With optB86b-vdW, we obtain for monoclinic ordered Ta1.5Nb0.5O5 (space group Cm) (remark: doubtful: it includes the strain energy of another functional's geometry) an excess enthalpy over a mechanical mixture of Cmmm Ta2O5 and Cmmm Nb2O5 of -0.312 meV/atom.